First-principles data

- Cu2Ni3Co2 in Cm, monoclinic: v2-sregTM magnetic moment 0.73 Bohr magnetons per atom
- ZrNiAl-type SnPdLa(10-10) slab, t_film = 19.7 Å: PBEsol average DOS within approximately ±0.2 eV of the Fermi level 0.450 states/eV per atom
- AlYO2S in P4mm, tetragonal, V_S×, supercell of 40 atoms: HSE06 max. displacement of host atoms 0.253 Å
- Pb3CdSSe3 in Cm: PBEsol hole effective mass (harmonic mean over directions) 0.250 mₑ, Voigt–Reuss–Hill shear modulus 23.83 GPa, E_VRH 62.78 GPa, isotropic Poisson ratio (VRH) 0.317, longitudinal sound speed in the polycrystalline material 3.341 km/s